Computed values

hexagonal GeSb4Te7 (P-3m1), Co substituting for Ge, 1 in 4 by r2SCAN+rVV10 (remark: doubtful: the moment doesn't fit the electron count, so bands are partly filled on this k-mesh) → total magnetic moment per cell 2.715 Bohr magnetons, largest on-site spin moment 1.998 Bohr magnetons
Rh₃Cu₅ (R3̄m), neutral missing Rh atom, supercell of 32 atoms by r2SCAN+D3(BJ)-ATM → average DOS within approximately ±0.4 eV of the Fermi level 0.827 states/eV per atom
Y4N2STe2 (C2/m) by WC → conduction-band effective mass 0.55 m_0
CaY2SnN (P4/mmm), neutral B interstitial, 30-atom cell by r2SCAN+D3(BJ) → average DOS within approximately ±0.4 eV of the Fermi level 0.307 states/eV per atom